First-principles data

1. reaction Ni(dmap)2* → Ni(CH3N(CH3)CHCH(CH3)O)(dmap)* + H* on Ni/Si-terminated NiSi(111) precovered with 5.2 Cl per nm², 1.54 nm² cell, dmap: 1-dimethylamino-2-propoxide: RPBE//rev-vdW-DF2 (remark: the layer rearranges into a higher form than its reference, and a lower one may exist; the search may have missed a lower arrangement of the layer) energy of the transition state relative to the gas-phase reactant 1.74 eV
2. ZrO$_2$ + 12.5 at.% Ti (cation basis), orthorhombic Pbca, antipolar, +2% biaxial strain relative to the polar phase's (001) plane, lowest-energy orientation for this phase, one Zr$_{28}$Ti$_4$O$_{64}$ SQS cell: r²SCAN+rVV10 mean Bader charge of Ti 2.35 e, mean Bader charge of Zr 2.69 e, mean Bader charge of O -1.32 e
3. reaction MoH2(EtCp)2* → MoH(EtCp)2* + H* on Mo(110) precovered with 1.7 (EtCp) per nm², surface cell area 1.75 nm²: harmonic transition-state theory on optB88-vdW//rev-vdW-DF2 (remark: the same calculation in rev-vdW-DF2 missed its lab check on clean surfaces' barriers; an adsorbate's ring lies on the surface, and has nearly left its metal; may be too fast, as any rise to the separated fragments isn't counted) log10 of the forward rate constant in s⁻¹ (200 °C) 11.2, log10 of the forward rate constant in s⁻¹ (300 °C) 11.6, log10 of the forward rate constant in s⁻¹ (400 °C) 11.8
4. beta-gallium oxide, Li$_{Ga}$, charge +1, spin 3/2, on the Ga site with 4 O at a mean 1.84 Å, about Cs symmetry, nucleus: Ga with 6 O at 1.93 to 2.06 Å, 2.03 Å from the atom with the most spin, mean of 2 alike: PBEsol on HSE06 geometries (remark: the ground state is unsure; the isotropic part lacks core polarization) isotropic ⁶⁹Ga hyperfine coupling a -24.6 MHz, axial ⁶⁹Ga hyperfine coupling b (A∥ = a + 2b) -0.24 MHz